Calculated properties

Crystal	Space group	Theory	Result
monoclinic MgCuYSe3	#11	r²SCAN	electron Frohlich coupling 1.09; electron polaron binding 32 meV; electron polaron mass 0.53 m_e; hole Frohlich coupling 1.88; hole polaron binding 56 meV; hole polaron mass 1.4 m_e
trigonal CaBa2O3	#164	r²SCAN	electron Frohlich coupling 2.76; electron polaron binding 157 meV; electron polaron mass 1.0 m_e; hole Frohlich coupling 6.00; mean longitudinal polar phonon 55 meV
rhombohedral Cu3LaTe3	#148	r²SCAN+rVV10 and r²SCAN	electron Frohlich coupling 0.605; electron polaron binding 11 meV; electron polaron mass 0.59 m_e; hole Frohlich coupling 0.497; hole polaron binding 8.7 meV; hole polaron mass 0.44 m_e